When ordered WTe1.5Se0.5 (No. 156) (elements: metals) is calculated with r2SCAN+rVV10, the minimum anti-site pair energy is 6.32 eV.